Calculations on the (110) face of IrLa2Pd in P4/mmm (5.0 Å film) with DFT-PBEsol (remark: doubtful) yield a density of states within about 0.2 eV of the Fermi level of 0.549 states/eV per atom.
With DFT-HSE06, we obtain for the (100) face of Fe3Ni2Pt4 in C2/m (3.9 Å film) (remark: doubtful: the cells may be in different spin or electronic states, so their differences needn't come from the stated change) a density of states within about 0.2 eV of the Fermi level of 0.266 states/eV per atom and a spin polarisation near the Fermi level of -29.50 %.
Calculations on the (11-20) face of CuIrSrZn in R3m (6.4 Å film) with DFT-HSE06 yield a density of states within about 0.2 eV of the Fermi level of 0.388 states/eV per atom.
With DFT (LDA), we obtain for the (100) surface of MoSi2-type Au2Al in I4/mmm (6.7 Å film) a density of states within about 0.2 eV of the Fermi level of 0.395 states/eV per atom.